| Compound | Symmetry | System | Method | Remark | Result |
|---|---|---|---|---|---|
| single-silanol-terminated (101) surface of α-cristobalite SiO2 with a hydroxyl density of 4.9 nm⁻² | - | etch step (*O)3SiH + H2O(g) → (*O)3Si(OH) + H2(g) (H2O replacing H), 1.63 nm² surface cell | HSE06-D3(BJ)//r2SCAN+rVV10 with a CCSD(T) cluster correction | not checked against measurements | adsorption energy before reaction (negative if bound) -0.71 eV; reaction energy (from the separated reactants to the separated products) -1.10 eV; reaction energy (from the separated reactants to the adsorbed products, before desorption) -1.17 eV; desorption energy of the gaseous product 0.07 eV |
| AlN(10-10) passivated with one NH2 group on every outermost Al and one H atom on every outermost N | - | band of the N-H stretch of NH bonded to Al and Hf (one mode per cell) at the reacting site after the step N-H* + Hf(NMe2)4 → N-Hf(NMe2)3* + HNMe2, cell area 0.9 nm² | r2SCAN+rVV10 | the product may have lower forms | mean length of the stretching bonds 1.024 Å |
| a free-standing (101) film of 5 cation layers cut from tetragonal (P42/nmc) Hf0.5Zr0.5O2 | - | indexed on a 3.6 × 3.6 × 5.2 Å cell, Hf and Zr in alternate planes, with 1 × (O added as a peroxide) on each face per 45 Å² cell | r2SCAN+rVV10 | not checked against measurements | surface energy (mean of both faces, relative to the crystal and free O2 at 0 K) 1.5 J/m²; energy relative to the bulk monoclinic (P21/c) phase and free O2 at 0 K 506.0 meV per cation; energy of the crystal that it was cut from relative to the bulk monoclinic (P21/c) phase 94.9 meV per cation; energy change from the bare film (per O added as a peroxide, taking up O2, negative if favorable) -0.130 eV; magnitude of the difference between its faces' vacuum levels 0.01 eV; change in ionisation energy from the bare film (from the bulk band edge, mean of both faces) 0.61 eV |
| the gas-phase reaction Sn(OtBu)4 + HF → SnF(OtBu)3 + tBuOH | - | - | r2SCAN-D4//PBE0-D3(BJ) | not checked against measurements; the saddle lies below the separated products; the reactants first form a complex; the barrier from the reactants' complex may be much higher | activation enthalpy at 298 K (one step, from separated reactants) -37.5 kJ/mol |
| L12 Cu3Au | Pm-3m | r2SCAN structure | PBEsol | - | mean Fermi velocity 10.1 ×10⁵ m/s |
| heavily indium-doped 3C-SiC (F-43m, doping concentration 1.8×10²¹ cm⁻³, 3.7% C-site substitution) | - | neutral dopants in a periodic supercell, undoped r2SCAN lattice parameters, without SOC | r2SCAN | not checked against measurements | share of the conduction band edge on In 7.4 %; spin splitting of the conduction band edge (minority minus majority) 0.011 eV |
| clean (110) surface of molybdenum | - | reaction Mo(cht)(CO)3 → Mo(cht)(CO)2* + CO* (Mo(cht)(CO)3 = tricarbonyl(cycloheptatriene)molybdenum) at a full inhibitor layer of butanethiol (bound by BuSH → C4H9S* + ½ H2; 5.9 per nm²), 1.54 nm² slab cell, gas phase at 10 Pa | transition-state theory on rev-vdW-DF2//r2SCAN+rVV10 | not checked against measurements; from a constrained structure, not a true saddle; the inhibitors move aside, over an unknown barrier; the top may be a constrained point on the way into the layer; with estimated vibrations | log10 of the rate constant of the reaction from the adsorbed state in s⁻¹ (250 °C) -48.4 |
| gas-phase dissociation SiPhCl3⁻ → SiCl3⁻ + Ph | - | - | ωB97M-V//ωB97X-D3(BJ) | not checked against measurements | dissociation energy at 0 K 1.77 eV |
| gaseous BF2Cl | - | name: chlorodifluoroborane | r2SCAN-D4//ωB97X-D3(BJ) | not checked against measurements; the ion is at best metastable | adiabatic electron affinity -0.01 eV; anion vertical detachment energy 1.66 eV |
| a-TiO2 with an OH site density of 4.1 sites/nm² | - | tricarbonyl(trimethylenemethane)ruthenium adsorbed on a full inhibitor layer of ethanol (bound by EtOH + OH* → C2H5O* + H2O; 4.1 per nm²), less one molecule per cell,, 1.46 nm² supercell | transition-state theory on r2SCAN+rVV10 | not checked against measurements; one patch of a glass that a learned potential made; with estimated vibrations | Arrhenius activation energy of molecular desorption (250 °C) 0.52 eV; log10 of the prefactor of molecular desorption in s⁻¹ (250 °C) 17.6; log10 of the rate constant of molecular desorption in s⁻¹ (150 °C) 11.4; log10 of the rate constant of molecular desorption in s⁻¹ (250 °C) 12.6 |
| gaseous Ca(OH)⁺ | - | singlet, cation of: hydroxocalcium | ωB97X-D3(BJ) | - | Ca-O distance 1.899 Å |
| gas-phase reaction GeMe2(NH2)2 → GeMe(NH2)2 + Me | - | - | PBE0-D3(BJ) | - | Ge-C distance to the leaving ligand in the reactant 1.936 Å; total Wiberg-Mayer bond order to the leaving ligand 0.90; relaxed force constant of the bond that breaks 272 N/m; Bader charge on the leaving ligand in the reactant -0.38 e; electronic dissociation energy to unrelaxed fragments 390 kJ/mol |
| polar orthorhombic (Pca21) Hf0.5Zr0.5O2 with Ga on 12.5% of the cation sites and compensating vacancies on 3.12% of the O sites | - | stress-free, one quasi-random Hf14Zr14Ga4O62 cell | r2SCAN | not checked against measurements | lattice constant a 5.272 Å; lattice constant b 5.027 Å; lattice constant c 5.075 Å |
| 1,3-dimethylimidazol-2-ylidene adsorbed on TiN(111), with a full layer of O in the places of the next N | - | molecular adsorption, coverage 1.08 nm⁻² | r2SCAN+rVV10 | not checked against measurements; an idealized termination; a bond of the surface opens | adsorption energy (negative if bound) -1.82 eV |
| Zr5Pb3Si | P63/mcm | r2SCAN structure | r2SCAN + spin-orbit coupling + Boltzmann transport with a constant mean free path | not checked against measurements | transverse orbital magnetoresistance Δρ/ρ (averaged over three axes, with field times mean free path at 100 T nm) 3.5 %; transverse orbital magnetoresistance Δρ/ρ (averaged over three axes, with field times mean free path at 1000 T nm) 79 %; longitudinal orbital magnetoresistance Δρ/ρ (averaged over three axes, with field times mean free path at 100 T nm) 1.5 %; longitudinal orbital magnetoresistance Δρ/ρ (averaged over three axes, with field times mean free path at 1000 T nm) 21 % |
| O interstitial in an electrode/dielectric/electrode stack of amorphous Ta2O5 between TiN(001) | - | at a depth of 2.2 Å into the electrode from interface 1, 8.6×10¹³ cm⁻² | PBEsol | one site in one model; the defect moves or rebonds away from this site; not checked against measurements | formation energy at the electrode's Fermi level (against O2 molecules) 0.43 eV |